* intermetallic Pd2Au (Immm): PET-MAD-S 1.6 (machine-learned potential) (remark: without LO-TO splitting) highest zone-center phonon 170 cm⁻¹
* Pb2AlSbO6 (P4/mmm): AM05 (remark: doubtful) hole mass (harmonic mean over directions) 0.515 m_e
* CsAuCuBr3 (Ama2): WC calculated band gap 0.84 eV
* WHfS3Se (P3m1): r²SCAN+D3(BJ) (remark: doubtful) density of states within about 0.2 eV of the Fermi level 0.165 states/eV per atom